DFT results

Within DFT (r2SCAN), BaSSe2Si [Pnma] is found to have a magnetization M of 0.0 μB/atom.
LaSmO3 [P-3m1] was studied in r2SCANh, where its mass density equals 7.23 g/cm^3.